Computed values

| crystal | symmetry | functional | phonon contribution to the Helmholtz free energy (T = 50 K) [meV atom⁻¹] | phonon contribution to the Helmholtz free energy (T = 100 K) [meV atom⁻¹] | phonon contribution to the Helmholtz free energy (T = 200 K) [meV atom⁻¹] | phonon contribution to the Helmholtz free energy (T = 298 K) [meV atom⁻¹] | phonon contribution to the Helmholtz free energy (T = 600 K) [meV atom⁻¹] | phonon contribution to the Helmholtz free energy (T = 1000 K) [meV atom⁻¹] |
|---|---|---|---|---|---|---|---|---|
| YMgAg | P-62m | r2SCAN | 24 | 19 | -5 | -40 | -192 | -453 |